A neutral O vacancy (site 2 of 2) in InGa2AlO6 (space group R3) (40-atom cell, from the pure elements) was studied in MACE-MPA-0 (machine-learned potential), where its defect formation energy equals 5.22 eV.
A neutral Pt-on-In antisite (Pt<sub>In</sub>) in tetragonal PtInAl (space group I-4m2) (+3.6% biaxial (001) strain, 24-atom supercell, elemental reference states) was studied in MACE-MPA-0 (machine-learned potential), where its defect formation energy equals 0.55 eV.
Within DFT-PBE, a neutral Al vacancy (site 2 of 6) in Al6PAs3Sb2 (space group Cm) (36-atom cell, from the pure elements) is found to have a defect formation energy of 3.47 eV.
Within DFT-PBE, a neutral N self-interstitial (N<sub>i</sub>) in rhombohedral Al<sub>2</sub>NP (space group R3m) (28-atom simulation cell, with respect to the elemental phases) (remark: doubtful: it includes the strain energy of another functional's geometry) is found to have a defect formation energy of 1.24 eV.